Al5C3N in P63/mmc, +1% uniaxial strain along [0001] by GGA-PBEsol → electron band mass 0.35 m_e
MgCoTe2 in P-4m2 by GGA-PBEsol (remark: not the ground state) → calculated density 5.127 g cm⁻³, mean NN distance 2.543 Å, lattice parameter a 4.333 Å, c 5.839 Å, mean distance between the cobalt site and the 4 closest atoms 2.463 Å
SnPb3Te4 in P4/mmm, +2.4% biaxial strain in the (001) plane by PET-OMAD-S (machine-learned potential) → V/N 34.4 Å³/atom
Al2Ga5InAs8 in Cm by GGA-PBEsol → reciprocal of the direction-averaged inverse hole effective mass 0.096 m_e